Within PET-OMat-S (machine-learned potential), a neutral Ga vacancy (next to 4 As) in InGaAsSb (space group P3m1) (32-atom cell, from the pure elements) is found to have a formation energy E_f of 2.5 eV.
monoclinic SnPtS4 (space group P2/m) was studied in PBE+D3(BJ) (remark: doubtful), where its average high-frequency dielectric constant equals 12.33 and its isotropically averaged refractive index n(λ → ∞) equals 3.512.
V_Sb⁰ (site 2 of 2) in monoclinic In5P3Sb2 (space group Cm) (30-site supercell) was studied in DFT (r2SCAN), where its average outward breathing displacement of the defect's nearest neighbours equals -0.401 Å and its largest displacement of a host atom equals 0.592 Å.
Within DFT (r2SCAN), a (10-11)-oriented surface of rhombohedral Ca2P (space group R-3m) (t_film = 7.1 Å) is found to have an electronic DOS in a window of about ±0.2 eV centered on the Fermi energy of 0.389 states/eV per atom.
Within DFT (PBE), MgCdCu2O4 (space group Pm) (remark: doubtful: it includes the strain energy of another functional's geometry) is found to have an E_form of -1.1 eV/atom.
Within PBE+D3(BJ), V_S⁰ (next to 2 Hf and 1 Ta) in monoclinic HfTaS2Se2 (space group Pm) (pure-element reservoirs, 24-atom supercell) is found to have a formation energy E_f of 3.9 eV.
Experiment gives bulk InSbSe3 (α, orthorhombic) a band gap of 1.1 eV. A nanosheet of rhombohedral InSbSe3 (space group R3m) (2-layer stack) was studied in PBE+D4, where its computed band gap equals 0.5 eV.
Within PBE0, orthorhombic NaLaTi2O6 (space group Amm2) is found to have a computed band gap of 4.3 eV.
A (100)-oriented surface of tetragonal Ag2IBr (space group P4/nmm) (t_film = 6.4 Å) was studied in DFT (PBE), where its computed smallest direct gap equals 0.513 eV.
Within AM05, SrCaAl2O6 (space group P4/mmm) (remark: doubtful) is found to have an electronic DOS in a window of about ±0.4 eV centered on the Fermi energy of 0.600 states/eV per atom.
Within HSE06@PBE, triclinic Hg2Mg3Zn3S4Se4 (space group P1) is found to have a computed band gap of 2.0 eV.
Sn_Mo in hexagonal WMoN2 (space group P6_3/mmc) (doped with 12.5% tin) was studied in DFT (PBE), where its a-axis lattice constant equals 2.871 Å, its cell parameter along the c axis equals 11.60 Å, its ⟨d_NN⟩ (dopant site, 6-fold coordination) equals 2.308 Å and its relative variation of the volume per atom equals 2.043 %.
ScTaN2O (space group Cmmm) was studied in DFT (r2SCAN), where its electron band mass equals 0.43 m0.
A (010)-oriented surface of rhombohedral In4AlP3Sb2 (space group R3m) (t_film = 4.3 Å) was studied in DFT (PBEsol), where its CBM depth below vacuum equals 3.7 eV.
Within PBE+D3(BJ), a nanosheet of monoclinic Mo2SSe3 (space group P2_1/m) (2-layer stack) is found to have an ionization energy of 5.4 eV.
Ta substituting for Nb in a sheet of NbReS4 (25% Ta) was studied in HSE06@PBE, where its ionization energy equals 6.0 eV.
Experiment gives bulk Zr (hexagonal, P63/mmc) a band gap of 0 eV (a metal, no gap). Within r2SCAN+rVV10, a (11-20)-oriented surface of α-Zr (space group P6_3/mmc) (t_film = 6.4 Å) is found to have a computed band gap of 0.0 eV.
Within DFT (LDA), monoclinic Ge9Si (space group Cm) is found to have a computed E_LUMO − E_HOMO of 0.000 eV.
C substituting for N in Ge3N4 (space group I-43d) (1 in 16) was studied in rVV10 (remark: doubtful: it includes the strain energy of another functional's geometry), where its energy of substitution equals 2.1 eV.
Within PET-OMAD-S (machine-learned potential), a (010)-oriented surface of orthorhombic Sr2HfO4 (space group Pbam) (t_film = 15.5 Å) is found to have a surface energy γ of 1.2 J m-2.
Within DFT (PBEsol), Sc_Zr (site 1 of 2) in tetragonal Zr3Ag (space group P4/mmm) (-1% equibiaxial strain parallel to (001), Sc doping level 8.33%) is found to have an a-axis lattice constant of 4.301 Å, a cell parameter along the c axis of 4.416 Å, a ⟨d_NN⟩ (dopant site, 12-fold coordination) of 3.074 Å and a relative variation of the volume per atom of 0.298 %.
Within PET-MAD-S 1.6 (machine-learned potential), Sn_Mo⁰ in Mo6SnS8 Chevrel phase (pure-element reservoirs, 30-atom supercell) is found to have a formation energy E_f of 2.9 eV.
tetragonal Cs2Ca2BrCl5 (space group I4/mmm) was studied in DFT (PBE) (remark: doubtful: the cell and its end members may not have kept one structure), where its ΔE_mix vs. Pm-3m CsCaBr3 and Pm-3m CsCaCl3 equals 2.128 meV atom⁻¹.
In3PSb2 (space group P3m1) was studied in SevenNet-l3i5 (machine-learned potential), where its B_0 equals 42 GPa.